DFT results

compound & symmetry & system & functional & remark & result \\
\hline
amorphous InGaZnO4 of low density (5.53 g/cm³) & - & Zn atom (neighbours O at 1.91, 1.97, 1.97 and 2.07 Å; nearest metal In at 2.93 Å; 2.52 Å from the defect) at interstitial H (charge +1; as a hydroxyl; nearest metals Zn at 2.5 Å, Ga at 2.7 Å, In at 2.8 Å, Zn at 2.9 Å and Zn at 3.0 Å) & r²SCAN ΔSCF & not checked against measurements; a learned potential made the glass; without the cell's charged background, about 0.2 eV higher per unit of positive charge & Zn 2p chemical shift in binding energy, referenced to the average of all Zn sites in the defect-free film 0.39 eV \\
α-cristobalite SiO2 (101) with silanol number αOH = 4.9 nm⁻² (single silanols) & - & N atom (in C2H9N2Si; bonded to 2 H and N; accepting an H bond from O, donating an H bond to O) of the adsorbed product of the step O-SiMe2(NMe2)* + N2H4 → O-SiMe2(NHNH2)* + HNMe2 (earlier: SiMe2(NMe2)2 binds at O-H and loses NMe2 as HNMe2), coverage 0.61 per nm² & PBEsol ΔSCF on r²SCAN+rVV10 geometries & not checked against measurements; the product may have lower forms & chemical shift ΔEb of the nitrogen 1s binding energy relative to nitrogen bonded to 2 hydrogen atoms and to nitrogen in N2H4 vapour -0.02 eV \\
monolayer of MoS2 & - & one impact of a neutral 25 eV He atom, incident along the normal, on a line that passes 1.44 Å from S at the top and 1.89 Å from S at the top, slab at 0 K, depths below the host's highest atom, negative above it & r²SCAN molecular dynamics & one trajectory, not a mean & projectile KE after 0.4 fs 24.96 eV; projectile KE after 2.3 fs 24.72 eV; projectile KE after 4.1 fs 23.74 eV; projectile KE after 6.1 fs 21.49 eV; projectile KE after 7.3 fs 19.92 eV; projectile KE after 8.2 fs 19.03 eV \\
the gas-phase dissociation CHF2CH2 → CHF2 + CH2 & - & parent molecule: 2,2-difluoroethyl radical & CCSD(T)//ωB97X-D3(BJ) & not checked against measurements & bond dissociation energy at 0 K 4.36 eV \\
a-Ga-Zn-O (Ga:Zn = 1:5) containing an Cl_i defect & - & at a site where it rests at charge -1 as a chloride ion, with Cl bonded to Zn at 2.36 Å, Zn at 2.60 Å, Zn at 2.82 Å, Fermi level at the conduction band minimum, against ½Cl2 & HSE06 (relaxed in HSE06) & a learned potential made the glass; not checked against measurements; one site in one model & defect formation energy E^f[X^q] for q = -1 -0.87 eV \\
Si(100)-(2×1), with one F on each dimer atom & - & surface F atom (bonded to Al of the adsorbate; 1.2 Å below the adsorbate-free surface's top heavy atom) beside reacted AlMe2(OiPr) (turned into C5H13AlFO (with F from the slab, on Si)), coverage 0.85 per nm² & PBEsol ΔSCF on r²SCAN+rVV10 geometries & its lab check passed, but had no case like this; other products may be lower & F 1s core-electron binding energy (CEBE) from the adsorbate-free substrate's vacuum level on a scale anchored to one measured line 690.42 eV \\
reaction MoFCl2(g) + e⁻ → MoCl2⁺(g) + F⁻(g) + e⁻ & - & - & CCSD(T)//ωB97X-D3(BJ) & not checked against measurements & thermochemical reaction threshold ΔE(0 K) 10.49 eV \\
bare Cu(111) & - & reaction Hf(MeCp)2Me(OMe) → Hf(MeCp)2(OMe)* + Me* (Hf(MeCp)2Me(OMe) = methoxo(methyl)bis(methylcyclopentadienyl)hafnium) at a full inhibitor layer of butanethiol (bound by BuSH → C4H9S* + ½ H2; 6.1 per nm²), 1.48 nm² cell, gas at 10 Pa & transition-state theory on optB88-vdW//r²SCAN+rVV10 & not checked against measurements; a product has no bond to the surface, and might desorb; a surface atom is drawn up, over an unknown barrier; from a constrained structure, not a true saddle; the product can fall back, so it assumes a further step that takes 1 s; with estimated vibrations & log10 of the site-normalised net rate (s⁻¹) at 150 °C, parallel reactions not considered -35.0; log10 of the site-normalised net rate (s⁻¹) at 250 °C, parallel reactions not considered -31.2; log10 of the site-normalised net rate (s⁻¹) at 350 °C, parallel reactions not considered -28.7 \\
gas-phase reaction Ge(NEt2)2 → Ge(NHEt)(NEt2) + C2H4 & - & - & PBE0-D3(BJ) & - & imaginary frequency of the transition state (absolute value) 1014 cm^-1; internuclear distance of the partially broken C-H bond in the activated complex 1.706 Å; internuclear distance of the partially broken N-C bond in the activated complex 1.527 Å; interatomic distance between nitrogen and hydrogen in the transition state, for the bond that forms 1.151 Å \\
amorphous Si3N4 surface with 4.3 NH2 nm⁻² and 4.3 NH nm⁻² & - & reaction RuO4 → RuO4* (in which the surface's Si-N bond parts) at a full inhibitor layer of butylamine (bound by BuNH2 → C4H11N*; 1.7 per nm²), 1.16 nm² cell & optB88-vdW//r²SCAN+rVV10 & not checked against measurements; from a constrained structure, not a true saddle; its edge-sharing tetrahedra may be unusually reactive; one patch of a glass that a learned potential made; the slab has a lower form & ΔETS (vs. separated reactants) 2.98 eV; ΔETS = ETS(with inhibitor) − ETS(without inhibitor), best site on each surface 2.80 eV \\
[In(H2O)6]³⁺(aq) + C2H4NO2⁻(aq) ⇌ [In(C2H4NO2)(H2O)4]²⁺(aq) + 2 H2O & - & ligand, in any protonation state: acetohydroxamate & PBE0-D3(BJ)/SMD//B3LYP-D4 with 12 explicit outer waters & the same calculation in ωB97M-V/SMD missed its lab check; the method's mean absolute error on like measurements is 2.2 log units & log10 of the stability constant at 25 °C 12.2 \\
YAl3N4 & Cm & point defect W_{Al}, an ordered alloy, on the 2a site with 4 N neighbours at a mean 1.96 Å, with the pure elements as reservoirs & r²SCAN with HSE06 band edges & not checked against measurements & midgap formation energy 2.83 eV; thermodynamically stable charge state at EF = E_VBM + Eg/2 2 e \\
5-layer stack of InSe in AbbA BccB AbbA BccB AbbA stacking & - & sites lettered from the bottom, anions in capitals & optB86b-vdW & not checked against measurements & interlayer distance between the facing atomic planes of layers 1 and 2 from the bottom 3.012 Å; interlayer distance between the facing atomic planes of layers 2 and 3 from the bottom 3.010 Å; interlayer distance between the facing atomic planes of layers 3 and 4 from the bottom 3.010 Å; interlayer distance between the facing atomic planes of layers 4 and 5 from the bottom 3.012 Å \\
amorphous oxide with a metal composition of In:Ga:Zn = 2:1:2 & - & O atom (neighbours Ga at 1.87 Å (which has 4 O), Ga at 1.88 Å (4 O), Zn at 2.16 Å (5 O); 1.51 Å from the defect) at an O vacancy (charge +2; the missing O was bonded to 2 In, 1 Ga and 1 Zn; nearest metals Zn at 1.9 Å, Ga at 2.0 Å, In at 2.4 Å, In at 2.6 Å and Ga at 3.3 Å) & LAK with a full core hole on r²SCAN geometries & such values missed their lab check; a learned potential made the glass & O K-edge absorption onset shift relative to the same atom without the defect -0.47 eV; O K-edge XAS centroid shift vs. the same atom in the defect-free structure -0.67 eV \\
gas-phase reaction Si(OCH3)3(CH2CH2CH3) + Si(OH)(CH3)(OSiH3)2 → Si(CH3)(OSiH3)2(OSi(OCH3)2(CH2CH2CH3)) + CH3OH & - & second reactant: a molecular model of a silanol beside a methyl; surface modeled: a low-k organosilicate & PW6B95-D3(BJ)//ωB97X-D3(BJ) & not checked against measurements & enthalpy change from reactants to products at 298 K -45.5 kJ/mol \\
gaseous PdF3 & - & name: palladium trifluoride & PBE0-D3(BJ)//ωB97X-D3(BJ) & not checked against measurements & vertical electron affinity EA_v 4.09 eV; electron affinity (adiabatic) 4.47 eV; vertical detachment energy (VDE) of the anion 4.80 eV \\
AlN(0001)-(2×2):H with N adatoms & - & reaction In(CH3)3(g) + H* → In(CH3)2* + CH4(g) (exchange with a surface group; the molecule's C atom bonds to the surface group's H atom, and the rest of the molecule stays on the surface) at a surface N adatom, 1.00 nm² cell & r²SCAN+rVV10 & not checked against measurements; a higher saddle may lie on the way & Ea from the adsorbed state 1.42 eV; relative energy of the transition state (zero = separated reactants) 0.35 eV; reverse activation barrier measured from the adsorbed final state 1.46 eV \\
an adlayer of AlF on Mo(110) & - & 1.12 nm² cell & rev-vdW-DF2 & lies above a mixture of thinner and denser layers in rev-vdW-DF2 & work function at a coverage of 11.6 per nm² 5.23 eV; q_Bader per adsorbate (average, 11.6 nm⁻²) 0.40 e; work function at a coverage of 12.5 per nm² 5.50 eV; q_Bader per adsorbate (average, 12.5 nm⁻²) 0.44 e \\
clean (010) face of orthorhombic NiSi (Pnma, shortest axis b) & - & Br atom (bonded to Si; one of 3 alike) of intact adsorbed SiBr4, coverage 0.89 per nm² & r²SCAN ΔSCF on r²SCAN+rVV10 geometries & its lab check passed, but had no case like this; the thin slab distorts; the surface is metastable, as it has a lower form; at best metastable, as a reacted form is lower; a charge-transfer final state, so the main line may lie higher & Fermi-referenced Br 3d5/2 XPS binding energy calibrated to a single measured peak 70.63 eV \\
the Σ5 (310)[001] symmetric tilt grain boundary in bcc Ta & - & - & r²SCAN + Landauer transport & this method missed its lab check & specific resistance 1.32 fΩ m²; ⟨R⟩, average electron reflection probability 69.9 %; Landauer conductance divided by cross-sectional area 0.5308 ×10¹⁵ S/m² \\
free pair of neutral oxygen and copper atoms & - & lowest electronic state found, relative to the separate atoms & scalar-relativistic Hartree-Fock & not checked against measurements & interaction energy at a separation of 0.125 Å 11086.1 eV; interaction energy at a separation of 0.15 Å 7988.4 eV; interaction energy at a separation of 0.2 Å 4518.6 eV; interaction energy at a separation of 0.25 Å 2807.8 eV; interaction energy at a separation of 0.3 Å 1879.6 eV; interaction energy at a separation of 0.35 Å 1312.0 eV \\
non-crystalline Ga2O3 & - & O atom (neighbours Ga at 1.80 Å (which has 4 O), Ga at 1.89 Å (4 O), Ga at 2.22 Å (4 O); 2.21 Å from the defect) at an O vacancy (charge +1; the missing O was bonded to 3 Ga; nearest metals Ga at 1.5 Å, Ga at 1.8 Å, Ga at 2.3 Å, Ga at 3.2 Å and Ga at 3.3 Å) & r²SCAN & not checked against measurements; a learned potential made the glass; this form is never the stable one in HSE06 & ¹⁷O a_iso -56.5 MHz; smallest-magnitude principal value of the ¹⁷O hyperfine tensor -44.8 MHz; ¹⁷O hyperfine coupling Ayy (intermediate-magnitude principal value) -45.2 MHz; ¹⁷O hyperfine tensor eigenvalue of greatest magnitude -79.5 MHz \\
gaseous SbO2Br & - & name: bromodioxoantimony & ωB97M-V without VV10//ωB97X-D3(BJ) & - & dipole moment 2.13 D \\
reaction NClBr2(g) → NClBr(g) + Br(g) & - & - & CCSD(T)//ωB97X-D3(BJ) & not checked against measurements & bond dissociation energy at 0 K 1.11 eV \\
hydroxylated bixbyite In2O3(111), with 3.4 bridging OH per nm² & - & reaction O-H* + O-Sn(NMe2)3* → (O)2Sn(NMe2)2* + HNMe2 (later ligand exchange; following O-H* + Sn(NMe2)4 → O-Sn(NMe2)3* + HNMe2; the grafted Sn is bonded to one O of the surface), 1.78 nm² cell & RPBE//r²SCAN+rVV10 & not checked against measurements & energy of reaction to the separated products, best of the sites examined 0.89 eV; reaction energy with products still adsorbed 0.63 eV \\
La3Ni4Ga2 & C2/m & r2SCAN structure, axes b < c < a & PBEsol + Boltzmann transport with a constant mean free path & not checked against measurements & transverse orbital magnetoresistance ratio averaged over three axes for field times mean free path of 100 T nm 3.0 %; transverse orbital magnetoresistance ratio averaged over three axes for field times mean free path of 1000 T nm 69 %; ordinary (orbital) longitudinal magnetoresistance averaged over three axes at a field–mean-free-path product of 100 T nm 1.6 %; ordinary (orbital) longitudinal magnetoresistance averaged over three axes at a field–mean-free-path product of 1000 T nm 31 % \\
gas-phase reaction Co(iPr-amd)2 → CoH(iPr-amd) + CH3CH(CH3)NC(CH3)NC(CH3)CH3 & - & iPr-amd: N,N'-diisopropylacetamidinate & transition-state theory on PBE0-D3(BJ) with Lindemann falloff & the same calculation in ωB97M-V missed its lab check on main-group rates; the saddle lies below the separated products & log10 of the rate coefficient in s⁻¹ at 300 °C with N2 as bath gas at 100 Pa -2.0 \\
bulk ZrF4 & C2/c & etch reaction ZrF4(s) + C2H6(g) → ZrF3(C2H5)(g) + HF(g) & r²SCAN+rVV10 & - & overall ΔE per removed atom 5.03 eV \\
Ir(C2H4)2(acac) adsorbed on Ir(211) precovered with 4.4 Al per nm² & - & 1.82 nm² cell, acac: acetylacetonate & r²SCAN+rVV10//rev-vdW-DF2 & the same calculation in rev-vdW-DF2 missed its lab check on clean surfaces; an adsorbed state may be short-lived & ΔE_ads (negative for stable adsorption) -3.50 eV \\
the reaction Al(CH3)2Cl* → Al(CH3)2* + Cl* on Al/Rh-terminated RhAl(110) & - & - & harmonic transition-state theory on r²SCAN+rVV10//rev-vdW-DF2 & the same calculation in rev-vdW-DF2 missed its lab check on barriers & 200 °C forward rate constant, log10(k/s⁻¹) 12.7; 300 °C forward rate constant, log10(k/s⁻¹) 12.7; 400 °C forward rate constant, log10(k/s⁻¹) 12.7; 300 °C reverse rate constant per site at unit coverages, log10(k/s⁻¹) 11.9; log10 of the reactive uptake coefficient per gas-surface collision at T = 300 °C 0.0 \\
amorphous oxide with a metal composition of In:Ga:Zn = 5:1:3 & - & Zn atom (bonded to 4 O; 3.84 Å from the defect) at interstitial H (charge +1; as a hydroxyl; nearest metals Zn at 2.3 Å, In at 2.6 Å, In at 2.7 Å, In at 2.8 Å and In at 2.9 Å) & HSE06 on r²SCAN geometries & such values missed their lab check; a learned potential made the glass; the sign means little, as η is near 1 & ⁶⁷Zn quadrupole coupling C_Q (eQV_zz/h) -23.7 MHz \\
wurtzite zinc(II) oxide & - & N_{O}–Al_{Zn} complex, charge 0, Cs symmetry, atom: the defect's Al, with 1 N and 3 O as neighbours & r²SCAN & - & largest eigenvalue of the on-site force-constant matrix (all other atoms held fixed) 27.8 eV/Å²; on-site IFC (intermediate axis, other atoms fixed) 22.3 eV/Å²; smallest eigenvalue of the on-site force-constant matrix with all other atoms held fixed 21.6 eV/Å² \\